First-principles data

According to r2SCAN, Ba2AuAg3Ge4 [P-4m2, No. 115] (using the Ba2AuAg3Sn4 cell parameters) has a mean nearest-neighbour distance of 2.941 Å and an average distance from the Ge site to the atoms in its nearest-neighbour shell of 2.786 Å.
According to r2SCAN, Sr2YScCu4Zn4 [C2/m] (on the lattice of Sr2YScAu4Zn4) has a mean nearest-neighbour distance of 2.768 Å.
According to r2SCAN, W7Co6 [R-3m, No. 166] (+2.4% biaxial strain parallel to (10-10), zero out-of-plane strain) has a mean nearest-neighbour distance of 2.505 Å, a shortest Co–X distance (X in the first shell) of 2.355 Å and a distance from Co to its farthest first-shell neighbor of 2.983 Å.
According to HSE06, ZnTe [F-43m, No. 216] (applied [110]–[001] shear of +1.2%) has a mean nearest-neighbour distance of 2.656 Å, a shortest Te–X distance (X in the first shell) of 2.656 Å and a distance from Te to its farthest first-shell neighbor of 2.667 Å.
At the r2SCAN level, Ga2CS [I-42d] (remark: doubtful) shows a mean nearest-neighbour distance of 2.087 Å, a lattice parameter c of 9.823 Å and an average Ga-site bond length (2 nearest neighbors) of 1.979 Å.
According to PBEsol, CeNiSi [P63/mmc, No. 194] (using the CeNiGe cell parameters) has a mean nearest-neighbour distance of 2.610 Å and an average Si-site bond length (3 nearest neighbors) of 2.398 Å.
According to PBEsol, BaSnO3 [P4/mmm, No. 123] (using the BaTiO3 cell parameters) has a mean nearest-neighbour distance of 2.151 Å and an average Sn-site bond length (6 nearest neighbors) of 1.993 Å.
According to r2SCAN, Au12Bi3Sb [Fmm2, No. 42] (using the Au12Sn3Sb cell parameters) has a mean nearest-neighbour distance of 2.846 Å and an average Bi-site bond length (12 nearest neighbors) of 3.035 Å.
At the r2SCAN level, CaLa2Zn6 [P6/mmm, No. 191] (+1.5% [0001] uniaxial strain, lateral dimensions fixed) shows a mean nearest-neighbour distance of 2.799 Å, a shortest Ca–X distance (X in the first shell) of 3.216 Å and a distance from Ca to its farthest first-shell neighbor of 3.216 Å.
At the r2SCAN level, HfZr2PdNi3Sb4 [Pm, No. 6] (using the HfZr2PdNi3As4 cell parameters) shows a mean nearest-neighbour distance of 2.486 Å and an average distance from the Sb site to the atoms in its nearest-neighbour shell of 2.645 Å.
At the PBEsol level, Re7Fe [Fm-3m] (on the lattice of Mn7Fe) shows a mean nearest-neighbour distance of 2.441 Å and an average Re-site bond length (12 nearest neighbors) of 2.441 Å.
At the r2SCAN level, Ag2CuAl3 [P4/mmm, No. 123] (using the Rh2CuAl3 cell parameters) shows a mean nearest-neighbour distance of 2.550 Å and an average Ag-site bond length (8 nearest neighbors) of 2.625 Å.
At the r2SCAN level, InBi2 [P6/mmm, No. 191] (+1.6% [1-100] uniaxial strain, lateral dimensions fixed) shows a mean nearest-neighbour distance of 3.317 Å, a shortest Bi–X distance (X in the first shell) of 3.317 Å and a distance from Bi to its farthest first-shell neighbor of 3.751 Å.
At the PBEsol level, InAlS3 [R3c, No. 161] (+2% biaxial strain parallel to (0001), zero out-of-plane strain) shows a mean nearest-neighbour distance of 2.457 Å, a shortest Al–X distance (X in the first shell) of 2.430 Å and a distance from Al to its farthest first-shell neighbor of 2.516 Å.
According to PBEsol, Rb3ReO4 [Imm2] (+2.4% uniaxial strain along [001], other dimensions held) has a mean nearest-neighbour distance of 2.160 Å, a shortest Re–X distance (X in the first shell) of 1.797 Å and a distance from Re to its farthest first-shell neighbor of 1.820 Å.
At the r2SCAN level, Li2CaAsP [I4mm, No. 107] (using the Li2BaAsP cell parameters) shows a mean nearest-neighbour distance of 2.679 Å and an average Ca-site bond length (16 nearest neighbors) of 3.415 Å.
At the HSE06 level, Ir2Sn2SeS [Pc] (+2.4% biaxial strain in the (010) plane, other dimensions held) shows a mean nearest-neighbour distance of 2.485 Å, a shortest S–X distance (X in the first shell) of 2.366 Å and a distance from S to its farthest first-shell neighbor of 2.721 Å.
According to HSE06, RbIBr2 [R-3m, No. 166] (using the KIBr2 cell parameters) has a mean nearest-neighbour distance of 2.859 Å and an average Rb-site bond length (6 nearest neighbors) of 3.377 Å.
At the r2SCAN level, Ni8Zr5Ti3 [I4/mmm] (+2.25% shear strain between [100] and [001]) shows a mean nearest-neighbour distance of 2.632 Å, a shortest Zr–X distance (X in the first shell) of 2.582 Å and a distance from Zr to its farthest first-shell neighbor of 3.155 Å.
At the HSE06 level, corundum-type In2O3 (-4.5% [1-100] uniaxial strain, lateral dimensions fixed) shows a mean nearest-neighbour distance of 2.086 Å, a shortest In–X distance (X in the first shell) of 2.085 Å and a distance from In to its farthest first-shell neighbor of 2.241 Å.
According to PBEsol, SrO2 [Pnma, No. 62] (+1.6% biaxial strain parallel to (001), zero out-of-plane strain) has a mean nearest-neighbour distance of 1.832 Å, a shortest O–X distance (X in the first shell) of 1.490 Å and a distance from O to its farthest first-shell neighbor of 1.490 Å.
According to r2SCAN, VTa3C3Si [R3m, No. 160] (using the ZrTa3C3Si cell parameters) has a mean nearest-neighbour distance of 2.282 Å and an average V-site bond length (6 nearest neighbors) of 2.202 Å.
At the r2SCAN level, Ru2Al3 [I4/mmm, No. 139] (-1.5% biaxial strain parallel to (001), zero out-of-plane strain) shows a mean nearest-neighbour distance of 2.514 Å, a shortest Ru–X distance (X in the first shell) of 2.487 Å and a distance from Ru to its farthest first-shell neighbor of 3.032 Å.
According to r2SCAN, Fe3Ir [P63/mmc, No. 194] (+3% biaxial strain parallel to (0001), zero out-of-plane strain) has a mean nearest-neighbour distance of 2.470 Å, a shortest Ir–X distance (X in the first shell) of 2.543 Å and a distance from Ir to its farthest first-shell neighbor of 2.610 Å.